Computed values

Crystal, Symmetry, Functional, Result
hexagonal W₃N, P6₃22, MS-B86bl, V/N 13 Å^3/atom
monoclinic Al₄InSb₄As, Cm, DFT-r2SCAN, calculated band gap 1.1 eV
tetragonal InAuPt₂, P4/mmm, DFT-HSE06, calculated band gap 0.0 eV
hexagonal AlHfNi₆, P-6m2, DFT-r2SCAN, lowest zone-center optical phonon frequency (negative if imaginary) 98.35 cm-1